{"formula": "O₂₄P₆Sn₄Sr", "sg": "R-3, #148", "xc": "r2SCAN", "isochoric specific heat at 298 K [J/(g K)]": 0.500}
{"formula": "GeMgO₆Te", "sg": "P-31c, #163", "xc": "r2SCAN", "isochoric specific heat at 298 K [J/(g K)]": 0.489}
{"formula": "GaLa₃MnS₇", "sg": "P6₃, #173", "xc": "r2SCAN", "isochoric specific heat at 298 K [J/(g K)]": 0.361}
{"formula": "BaMn2Sb2", "sg": "I4/mmm", "xc": "r2SCAN+rVV10", "isochoric specific heat at 298 K [J/(g K)]": 0.246}
{"formula": "CrCl3", "sg": "C2/m", "xc": "r2SCAN+U+rVV10", "isochoric specific heat at 298 K [J/(g K)]": 0.567}
{"formula": "AlGaMnSe₄", "sg": "I-4, #82", "xc": "r2SCAN+rVV10", "isochoric specific heat at 298 K [J/(g K)]": 0.346}
{"formula": "Ag2Cr2SbS6", "sg": "C2/m", "xc": "r2SCAN", "isochoric specific heat at 298 K [J/(g K)]": 0.390}
{"formula": "CaCl2-type O₂Pt", "xc": "r2SCAN", "isochoric specific heat at 298 K [J/(g K)]": 0.230}
{"formula": "Bi3InSn2Se8", "sg": "C2/m", "xc": "r2SCAN+rVV10", "isochoric specific heat at 298 K [J/(g K)]": 0.211}
{"formula": "Ca₄O₅Sr", "sg": "C2/m, #12", "xc": "r2SCAN", "isochoric specific heat at 298 K [J/(g K)]": 0.649}
{"formula": "Mg₆O₈Si", "sg": "Fm-3m, #225", "xc": "r2SCAN", "isochoric specific heat at 298 K [J/(g K)]": 0.860}
{"formula": "Fe₄O₅", "sg": "Cmcm, #63", "xc": "r2SCAN+U", "isochoric specific heat at 298 K [J/(g K)]": 0.596}
{"formula": "Cl₄CrLi₂", "sg": "C2/m, #12", "xc": "r2SCAN+U", "isochoric specific heat at 298 K [J/(g K)]": 0.781}
{"formula": "AsISe", "sg": "P2₁/c, #14", "xc": "r2SCAN+rVV10", "isochoric specific heat at 298 K [J/(g K)]": 0.257}
{"formula": "HfRhBi", "sg": "F-43m", "xc": "r2SCAN", "isochoric specific heat at 298 K [J/(g K)]": 0.147}
{"formula": "Co₃CrMg₂S₈", "sg": "R-3m, #166", "xc": "r2SCAN", "isochoric specific heat at 298 K [J/(g K)]": 0.562}
{"formula": "F₆Mg₂Mn", "sg": "P-31m, #162", "xc": "r2SCAN+U", "isochoric specific heat at 298 K [J/(g K)]": 0.852}
{"formula": "Zn4SeS3", "sg": "P-43m", "xc": "r2SCAN", "isochoric specific heat at 298 K [J/(g K)]": 0.418}
{"formula": "F₃OV", "sg": "Pc, #7", "xc": "r2SCAN+rVV10", "isochoric specific heat at 298 K [J/(g K)]": 0.757}
{"formula": "O₈Se₂SrZn", "sg": "R-3, #148", "xc": "r2SCAN", "isochoric specific heat at 298 K [J/(g K)]": 0.508}
{"formula": "Cs₂I₆Po", "sg": "Fm-3m, #225", "xc": "r2SCAN+rVV10", "isochoric specific heat at 298 K [J/(g K)]": 0.180}
{"formula": "O₂SnZn", "sg": "C2/m, #12", "xc": "r2SCAN", "isochoric specific heat at 298 K [J/(g K)]": 0.388}
{"formula": "CaGeO₄Zn", "sg": "Cmcm, #63", "xc": "r2SCAN", "isochoric specific heat at 298 K [J/(g K)]": 0.550}
{"formula": "Ag₂BaO₂", "sg": "I4₁/amd, #141", "xc": "r2SCAN", "isochoric specific heat at 298 K [J/(g K)]": 0.291}